First-principles data

Compound, System, Functional, Remark, "log10 of the net turnover frequency in s⁻¹ at 150 °C, neglecting competing reactions", "log10 of the net turnover frequency in s⁻¹ at 250 °C, neglecting competing reactions", "log10 of the net turnover frequency in s⁻¹ at 350 °C, neglecting competing reactions", "log10 of the net turnover frequency in s⁻¹ at 450 °C, neglecting competing reactions"
amorphous HfO2 surface with 6.7 F atoms per nm², "reaction MoO2Cl2 → MoO2Cl* + Cl* (with one of the surface's O pulled off it and onto the Mo in the product's settled form), 1.19 nm² supercell, gas pressure 10 Pa", transition-state theory on r2SCAN+rVV10, "this method missed its lab check on sticking probabilities; includes a rearrangement of the surface; one patch of a glass that a learned potential made; the product can fall back, so it assumes a further step that takes 1 s; the slab has a lower form", 4.2, 4.0, 1.7, -0.3